DFT results

DFT (PBEsol) predicts that the (001) surface of TiVO4 (C2/m) (18.5 Å film) has a surface energy of 0.65 J/m2.
DFT-LDA predicts that In substituting for Si in orthorhombic ZnSiN2 (Pna21) (1 in 8) has a net spin moment of the cell of 0.924 μB and a largest spin moment on one atom of 0.157 μB.
r2SCAN meta-GGA predicts that a thin film exposing the (010) face of Cs4RuO4 (around 13 Å in thickness, indices relative to the ordered structure's axes) has a net moment of 0.22 μB/atom.
DFT (PBEsol) gives a (11-20) film of Pt7Ni2 (about 7 Å thick ({211} on the underlying cubic axes), with Ir for the outermost Pt) a density of states within about 0.2 eV of the Fermi level of 1.623 states/eV per atom, a spin polarisation near the Fermi level of -22.23 % and a largest spin moment on one atom of 0.820 μB.